Task: estimate the transition-state theory on ωB97M-V//r²SCAN+rVV10 result for (diethylamino)trimethylsilane adsorbed on amorphous Al2O3 with 7.2 OH per nm² (1.11 nm² cell) (remark: not checked against measurements; one patch of a glass that a learned potential made; the slab has a lower form).
Answer: activation energy for molecular desorption from the Arrhenius equation at 250 °C 1.02 eV, common logarithm of k<sub>des</sub> in s⁻¹ for the molecularly adsorbed species leaving intact at 150 °C 6.8, common logarithm of k<sub>des</sub> in s⁻¹ for the molecularly adsorbed species leaving intact at 250 °C 9.1, common logarithm of k<sub>des</sub> in s⁻¹ for the molecularly adsorbed species leaving intact at 350 °C 10.7 and common logarithm of k<sub>des</sub> in s⁻¹ for the molecularly adsorbed species leaving intact at 450 °C 11.8

Task: estimate the ωB97M-V/SMD//B3LYP-D4 result for the first transition state in the aqueous cleavage of the Si-H bond of Si(SiH3)2F-H (a cluster model of silicon) by OH⁻ (3 further explicit waters, etchant at 1 mol/L, associative path; at this point: Si-O forms and 2 H transfers).
Answer: Wiberg bond index of the Si–H bond to the leaving group 0.92, charge of the central Si in Knizia's intrinsic atomic orbital scheme 0.72 e, net atomic charge of the leaving H from IAO population analysis -0.15 e and Wiberg bond index of the forming Si–O bond 0.14

Task: estimate the DFT-LDA result for anatase-type TiO<sub>2</sub> with Zr occupying 1 of the Ti sites in 16 formula units (P-4m2, cell relaxed at zero pressure, axes as in ideal anatase with a ≤ b) (remark: not checked against measurements).
Answer: lattice parameter a 3.756 Å, unit-cell edge length b 3.756 Å, c-axis length 9.548 Å and cell volume per formula unit 33.67 Å^3

Task: estimate the RPBE//r²SCAN+rVV10 result for the etch step *Hf + *OH + HCl(g) + H2O(g) → *Hf-Cl + H2O(g) + H2O(g) (HCl turning OH into H2O, with H2O as the proton's relay) on hydroxylated monoclinic HfO2(-111), with 2.3 terminal OH and 2.3 bridging OH per nm² (1.31 nm² cell) (remark: not checked against measurements).
Answer: pre-reaction coadsorption energy of both molecules, negative when bound -0.29 eV, net reaction energy including product desorption, relative to the separated reactants -0.20 eV, reaction energy from the separated reactants to the separated products, at the best site found -0.40 eV and energy of the adsorbed product state with respect to the separated reactants -1.47 eV

Q: What does harmonic transition-state theory on r²SCAN+rVV10//rev-vdW-DF2 give for the reaction cyclo[CH(SiH3)CHCHCHCH]* → cyclo[CH(SiH2)CHCHCHCH]* + H* on Si-terminated hexagonal MoSi2(10-11) (remark: the same calculation in rev-vdW-DF2 missed its lab check on barriers; the saddle is mainly another motion than the bond's breaking)?
A: The base-10 logarithm of the forward reaction rate constant in s⁻¹ at 200 °C is 5.8, the base-10 logarithm of the forward reaction rate constant in s⁻¹ at 300 °C is 6.8, the base-10 logarithm of the forward reaction rate constant in s⁻¹ at 400 °C is 7.4, the log10(k<sub>rev</sub>/s⁻¹) at 300 °C, per site at unit coverages is -2.0 and the log10 of the probability of reaction per surface impingement from the gas at 300 °C is -0.2.

Q: What does r²SCAN on r²SCAN+rVV10 geometries give for a Cl atom (in Cl3Hf; bonded to Hf, and to Ga of the surface) of the adsorbed product of the step O-H* + HfCl4 → O-HfCl3* + HCl on amorphous InGaZnO4 with 6.9 OH per nm² (coverage 0.86 per nm²) (remark: one small patch, and a learned potential made the glass; the surface is metastable, as it has a lower form; the product may have lower forms)?
A: The ground-state QTAIM charge of Cl is -0.68 e, the Q<sub>Bader</sub> of Cl (final state, incl. core-hole charge) is 0.02 e and the core-hole-induced increase in the adsorbate's Bader electron count (overestimates CT) is 0.19.

Task: estimate the r²SCAN-D4//ωB97X-D3(BJ) result for the gas-phase dissociation i-C4H10 → iPr + CH3 (parent molecule: isobutane) (remark: not checked against measurements).
Answer: BDE(0 K) 3.28 eV

Task: estimate the harmonic transition-state theory on RPBE//rev-vdW-DF2 result for the reaction Al(CH3)2* + MoF6* → Al(CH3)2F* + MoF5* on Mo(111).
Answer: log10(k<sub>rev</sub>/s⁻¹) at 300 °C, per site at unit coverages -5.5

Q: What does r²SCAN+rVV10 give for the P adatom defect in free-standing monolayer h-BN (remark: not checked against measurements)?
A: The binding energy of the free neutral atom to the sheet (positive if bound) is 0.13 eV.

Q: What does r2SCAN meta-GGA give for fcc-Ir(111)/rs-TiN(111)/fcc-Ir(111) with an N-terminated, 3-atomic-layer TiN film (stacking sequence from the bottom, 16:13:16 surface-cell match, coherency strain at most 0.5%, relative azimuthal rotation of close-packed rows between neighbours 14° then 14°, untwinned leads of identical orientation) (remark: an idealized interface)?
A: The net Bader charge of the lower Ir normalized to interface area is 4.2 e/nm², the net charge per unit area of the TiN from Bader analysis is -8.4 e/nm² and the electrons lost per unit area by the upper Ir (Bader analysis, negative if gained) is 4.2 e/nm².

Task: estimate the r²SCAN on HSE06 geometries result for a vacancy of Al next to a vacancy of N in wurtzite AlN (space group P63mc) (charge +3, spin 3/2, about Cs symmetry) (remark: a state with opposed spins is lower; the ground state is unsure).
Answer: N↑ − N↓ summed over all Al atoms 0.02 electrons and N↑ − N↓ summed over all N atoms 2.98 electrons

Task: estimate the LAK on r²SCAN geometries result for an O atom (bonded to 2 In and 1 Zn; 3.21 Å from the defect) at an O vacancy holding one H (charge +1; as H on metal; the missing O was bonded to 3 In; nearest metals In at 2.0 Å, In at 2.0 Å, In at 2.2 Å, Ga at 3.5 Å and Zn at 3.7 Å) in amorphous oxide with a metal composition of In:Ga:Zn = 3:1:2 (remark: such values missed their lab check; a learned potential made the glass).
Answer: ¹⁷O quadrupolar coupling constant C_Q 2.87 MHz

Q: What does HSE06 hybrid DFT give for a Ta<sub>Al</sub> center in scandium aluminum nitride ScAl<sub>7</sub>N<sub>8</sub> (space group Cm, No. 8) (ordered alloy, Wyckoff position 2a, coordinated by 4 N at an average distance of 1.91 Å)?
A: The d<sub>NN</sub>(Ta–N) at q = -1 is 1.95 Å, the displacement of Ta from the lattice site in charge state -1 is 0.22 Å, the d<sub>NN</sub>(Ta–N) at q = -2 is 1.93 Å and the displacement of Ta from the lattice site in charge state -2 is 0.38 Å.

Task: estimate the HSE06 hybrid DFT result for a V_O–2H complex near the a-Al<sub>2</sub>O<sub>3</sub>/bixbyite In<sub>2</sub>O<sub>3</sub>(001) interface (distance to interface 1: 4.7 Å, bixbyite In<sub>2</sub>O<sub>3</sub> side) (remark: one site in one model; the passivant doesn't stay bonded at the defect).
Answer: total spin magnetic moment (q = +3) 1 μB and maximum Hirshfeld spin moment on a single atom (In), charge state +3 0.12 μB

Q: What does r²SCAN+rVV10//rev-vdW-DF2 give for the surface reaction RhH* + H* = Rh* + H<sub>2</sub>* on the (111) facet of Rh (remark: the same calculation in rev-vdW-DF2 missed its lab check; the slab's lower magnetic state isn't used)?
A: The barrier height from the separately adsorbed reactants is 0.72 eV.

Q: What does r2SCAN meta-GGA give for V_Al on the Ca-terminated C15 Al<sub>2</sub>Ca(111) surface (terminating atoms displaced, lowest energy found at the periodicity of the truncated bulk) (remark: not checked against measurements; uses lower magnetic states in which it wasn't relaxed; this form of the face wouldn't be stable in equilibrium)?
A: The effective formation energy (stoichiometric bulk reference, 300 °C) is 1.41 eV.

Q: What does CCSD(T)//ωB97X-D3(BJ) give for the gas-phase dissociative electron attachment e⁻ + SiH3(OtBu) → SiH3 + OtBu⁻ (remark: not checked against measurements)?
A: The thermochemical threshold at 0 K is 2.91 eV.

Q: What does transition-state theory on rev-vdW-DF2//r²SCAN+rVV10 give for the reaction [C6H4N3]* + Ru(tmm)(CO)3 → [C6H4N3]Ru(tmm)(CO)2* + CO (Ru(tmm)(CO)3 = tricarbonyl(trimethylenemethane)ruthenium) at a full inhibitor layer of benzotriazole (bound by benzotriazole + NH2* → C6H4N3* + NH3; 3.4 per nm²), less one molecule per cell, on a-Si<sub>3</sub>N<sub>4</sub> with 4.3 NH<sub>2</sub>/nm² and 4.3 NH/nm² (1.16 nm² supercell, gas pressure 10 Pa) (remark: not checked against measurements; from a constrained structure, not a true saddle; its edge-sharing tetrahedra may be unusually reactive; one patch of a glass that a learned potential made; the slab has a lower form; with estimated vibrations)?
A: The log10 of the first-order rate constant for reaction of the adsorbed species, in s⁻¹, at 250 °C is -5.4.

Q: What does rev-vdW-DF2 give for the reaction cyclo[C(C(C)(CH))CHCHCCHCH]* → CHCHC(C(C)(CH))CHCHC* on Ru(10-11)?
A: The C–C distance at the transition state (breaking bond) is 1.85 Å, the imaginary frequency of the transition state (magnitude, rigid slab) is 431 cm-1, the net adsorbate charge at the transition state from Bader analysis is -1.65 e and the zero-point energy contribution to the forward activation barrier is -0.10 eV.

Task: estimate the r²SCAN+rVV10 result for the etch step (*O)3Si(OH) + HF(g) + HF(g) → (*O)2SiF(OH) + *OH + HF(g) (HF breaking the Si-O back bond, with a second HF as the proton's relay) on non-crystalline SiO<sub>2</sub> with free OH at an areal density of 1.4 nm⁻² (reaction site: Si, initial bonds to O: 1.62, 1.64, 1.64 and 1.66 Å, bond broken: 1.66 Å, cell area: 1.45 nm²) (remark: one patch of a glass that a learned potential made; one site of one small amorphous model; the surface is metastable, as it has a lower form).
Answer: change in zero-point energy on co-adsorption of the two molecules before they react 0.18 eV

Q: What does HSE06 on r²SCAN geometries give for an In atom (neighbours O at 2.07, 2.09, 2.09, 2.17 and 2.42 Å; nearest metal Zn at 2.88 Å; 4.97 Å from the defect) at an O vacancy (charge +1; the missing O was bonded to 1 In and 3 Zn; nearest metals In at 1.8 Å, Zn at 1.9 Å, Zn at 2.2 Å, Zn at 2.6 Å and Zn at 3.3 Å) in non-crystalline In-Zn oxide of metal composition In:Zn = 1:1 (remark: not checked against measurements; a learned potential made the glass; it may ionize in a larger cell; this method's Ga and In couplings were 30 to 70% too small in two measured radicals; the isotropic part lacks core polarization; this form is never the stable one in HSE06)?
A: The ¹¹⁵In hyperfine tensor average (A<sub>xx</sub> + A<sub>yy</sub> + A<sub>zz</sub>)/3 is 74.9 MHz, the ¹¹⁵In hyperfine interaction along the principal axis of weakest coupling is 72.7 MHz, the middle eigenvalue of the In-115 hyperfine matrix (ordered by magnitude) is 72.9 MHz and the principal value of A(¹¹⁵In) with the largest magnitude is 79.0 MHz.

Task: estimate the RPBE//r²SCAN+rVV10 result for the reaction O(surface) + 2 HCl(g) → 2 Cl(surface) + H2O(g) on rearranged form of bare β-Ga2O3(010), after replacing 7.3 O per nm² by 2 Cl each (1.37 nm² cell) (remark: not checked against measurements; a rebuilt layer, which a real surface needn't reach).
Answer: avg. reaction energy, zero to current coverage -0.92 eV and ΔE<sub>r</sub> averaged over the coverage interval starting at 5.1 nm⁻² and ending at this coverage -0.45 eV

Q: What does GGA-PBEsol give for a 5-atom Ta cluster on a free monolayer of MoS2, with one top S in 16 missing (unreacted with the surface) (remark: the same calculation in r2SCAN+rVV10 missed its lab check; rests on an intact structure that is metastable against reacting with the surface; the flat form isn't level)?
A: The energy of the heaped or upright form less the flat-lying form is -0.63 eV.

Task: estimate the binary-encounter-Bethe (BEB) theory on Hartree-Fock orbitals with an ωB97M-V threshold result for gaseous Te(SiMe3) (name: (trimethylsilyl)tellurium) (remark: not checked against measurements).
Answer: total electron ionization (EI) cross-section maximum 17.2 Å² and electron energy at the ionization cross section maximum 62 eV

Task: estimate the PBE0-D3(BJ)/SMD//B3LYP-D4 with 12 explicit outer waters result for the reaction [Ti(OH)<sub>4</sub>(H<sub>2</sub>O)<sub>2</sub>] + C<sub>5</sub>H<sub>9</sub>NO<sub>2</sub> ⇌ [Ti(C<sub>5</sub>H<sub>8</sub>NO<sub>2</sub>)(OH)<sub>3</sub>(H<sub>2</sub>O)] + 2 H<sub>2</sub>O in aqueous solution (ligand, in any protonation state: L-prolinate) (remark: not checked against measurements, and ωB97M-V/SMD's mean absolute error on binding constants is 1.8 log units).
Answer: common logarithm of the reaction equilibrium constant at 25 °C 7.3

Task: estimate the LAK on r²SCAN geometries result for an O atom (bonded to 2 Ga and 1 Zn; 2.68 Å from the defect) at interstitial H (charge -1; as H on metal; nearest metals Ga at 1.8 Å, In at 1.8 Å, Zn at 2.5 Å, In at 2.8 Å and Ga at 2.8 Å) in amorphous oxide with a metal composition of In:Ga:Zn = 4:2:3 (remark: such values missed their lab check; a learned potential made the glass; usually not the lowest form at this charge).
Answer: ¹⁷O quadrupolar coupling constant C_Q 5.44 MHz

Q: What does r2SCAN meta-GGA give for an O atom (bonded to 1 Ga and 3 Zn; 3.84 Å from the defect) at interstitial H (charge +1; as a hydroxyl; nearest metals Ga at 2.2 Å, Zn at 2.4 Å, Zn at 2.5 Å, Zn at 2.6 Å and Ga at 2.7 Å) in non-crystalline Ga-Zn oxide of metal composition Ga:Zn = 1:1 (remark: such values missed their lab check; a learned potential made the glass)?
A: The ¹⁷O quadrupolar coupling constant C_Q is 2.16 MHz and the quadrupolar asymmetry is 0.80.

Q: What does r2SCAN meta-GGA give for an Ag<sub>i</sub> center in niobium subnitride (space group P-31m, No. 162)?
A: The Bader charge on Ag is -1.16 e, the local magnetic moment on Ag is 0.0 μB, the relaxation volume is 22.1 Å^3 and the nearest Ag–Nb separation is 2.42 Å.

Task: estimate the r2SCAN meta-GGA result for polar orthorhombic (Pca21) HfO2 with Sb on 18.8% of the cation sites and compensating vacancies on 4.69% of the O sites (stress-free, one quasi-random Hf26Sb6O61 cell, single domain, axis 1 the long one and 3 along the polarization as counted from fluorite) (remark: not checked against measurements).
Answer: elastic tensor component C<sub>11</sub> 251 GPa, elastic tensor component C<sub>22</sub> 277 GPa, elastic tensor component C<sub>33</sub> 302 GPa, elastic tensor component C<sub>23</sub> 93 GPa, elastic tensor component C<sub>13</sub> 64 GPa and elastic tensor component C<sub>12</sub> 90 GPa

Task: estimate the rev-vdW-DF2//r²SCAN+rVV10 result for RuCp2 adsorbed on bare MgO(100) (molecularly adsorbed at 0.71 per nm²) (remark: not checked against measurements).
Answer: adsorption energy (negative if bound) -0.47 eV

Q: What does scalar-relativistic PBE0 give for an isolated pair of neutral Ca and W atoms (lowest electronic state found, head-on collision, by centre-of-mass energy) (remark: not checked against measurements; lacks spin-orbit coupling, which matters here)?
A: The r<sub>min</sub>(E = 1 eV) is 2.136 Å, the r<sub>min</sub>(E = 3 eV) is 1.870 Å, the r<sub>min</sub>(E = 10 eV) is 1.590 Å, the r<sub>min</sub>(E = 30 eV) is 1.353 Å and the r<sub>min</sub>(E = 100 eV) is 1.076 Å.

Task: estimate the r²SCAN+rVV10//rev-vdW-DF2 result for the splitting of surface-bound SiIN(C(CH<sub>3</sub>)(NCH(CH<sub>3</sub>)<sub>2</sub>))(CH(CH<sub>3</sub>)<sub>2</sub>) into surface-bound SiI and N,N'-diisopropylacetamidinate fragments on the Si-terminated (111) face of NiSi<sub>2</sub> (iPr-amd: N,N'-diisopropylacetamidinate) (remark: the same calculation in rev-vdW-DF2 missed its lab check; the surface itself rearranges; a lower path, on which other bonds change too, may exist).
Answer: transition-state energy relative to the adsorbed reactant 1.22 eV